Simulation summary

Q: What does r2SCAN give for CaPtGa2O5 (P21/m)?
A: The energy of formation is -1.97 eV per atom.

Q: What does r²SCAN+U give for CaFe₂TeO₆ (Cmc2₁)?
A: The energy of formation is -1.84 eV per atom.